Calculated properties

EuYAl4 in F-43m; PBEsol with Hubbard-I f levels; calculated band gap in the Hubbard-I approximation (zero or set by a 4f level): 0.0 eV
EuMg2N2 (europium magnesium nitride) in #164; PBEsol with Hubbard-I f levels; calculated band gap in the Hubbard-I approximation (zero or set by a 4f level): 0.6 eV